Simulation summary

compound & functional & result \\
\hline
ZrGeO4(112) (I4_1/a) on InSe(0001) (P6_3/mmc), lattice match 2 & r2SCAN+rVV10 with HSE06 band edges & valence-band edge of ZrGeO4 above that of InSe -3.05 eV; conduction-band edge of ZrGeO4 above that of InSe 1.65 eV \\
Al–Ge(110) interface & r²SCAN & γ_int 0.852 J m⁻² \\